First-principles data

When a sheet of HfSeHBr (R3m) (3 layers) is calculated with HSE06+D3(BJ) (remark: doubtful), the electron affinity (EA) is 6.26 eV. We ran LDA on a two-dimensional crystal of In2SiS2Se (P-1) (1 layer) and found that its electron affinity (EA) is 3.11 eV. We ran PBEsol on the (010) surface of GaAl2P2Sb (Cm) (6.0 Å film) and found that its electron affinity (EA) is 5.10 eV. When the (100) surface of CaMgSb (I4/mmm) (4.4 Å film) is calculated with MS-PBEl, the electron affinity (EA) is 3.00 eV. When the (010) surface of Be2CdSe3 (Fdd2) (11.6 Å film) is calculated with HSE06, the electron affinity (EA) is 2.88 eV. When the (100) surface of MgCu2SiS4 (I-42m) (10.8 Å film) is calculated with PBEsol, the electron affinity (EA) is 4.51 eV. We ran r2SCAN+SOC on the (100) surface of GaB2P3 (Imm2) (6.7 Å film) and found that its electron affinity (EA) is 4.84 eV. We ran HSE12 on the (11-20) surface of Cs5AuAs2 (R-3m) (15.3 Å film) and found that its electron affinity (EA) is 1.42 eV. When the (100) surface of matlockite-type BaFI (P4/nmm) (9.2 Å film) is calculated with PBEsol+D3, the electron affinity (EA) is 0.74 eV. When the (110) surface of perite (PbBiO2Cl) (15.3 Å film) is calculated with OFR2, the electron affinity (EA) is 2.95 eV. When a neutral Br vacancy (next to 3 Ge) in a sheet of PbGe2Br6 (27-atom cell) is calculated with PBEsol, the electron affinity (EA) is 4.64 eV. When the (100) surface of orthorhombic AgInS2 (3.5 Å film) is calculated with vdW-DF2, the electron affinity (EA) is 4.16 eV. When the (001) surface of Zn2WO4 (C2/c) (10.8 Å film) is calculated with HISS (remark: doubtful: the cells may differ in a second way, such as a distortion that only some of them made, so their differences needn't come from the stated change), the electron affinity (EA) is 2.93 eV. We ran HSE06 on the (10-11) surface of SrAs2O6 (P63/mcm) (5.9 Å film) and found that its electron affinity (EA) is 3.20 eV. When the (010) surface of Cs2SiH2F4 (C2/m) (11.8 Å film) is calculated with HSE06, the electron affinity (EA) is 1.39 eV. When a two-dimensional crystal of ordered SnSe1.5Te0.5 (Pmn21) (2 layers) is calculated with r2SCAN+D3(BJ) (remark: doubtful), the electron affinity (EA) is 5.16 eV.